Compound	Case	Method	Remark	⁷¹Ga C_Q [MHz]	EFG asymmetry parameter η
low-density amorphous InGaZnO₄ (5.24 g/cm³)	Ga atom (neighbours O at 1.84, 1.86 and 1.96 Å; H at 1.57 Å; nearest metal In at 2.76 Å; 1.57 Å from the defect) at interstitial H (charge -1; as H on metal; nearest metals Ga at 1.6 Å, Ga at 2.5 Å, In at 2.7 Å, Ga at 3.2 Å and Ga at 3.8 Å)	LAK on r2SCAN geometries	such values missed their lab check; a learned potential made the glass; usually not the lowest form at this charge	25.7	0.33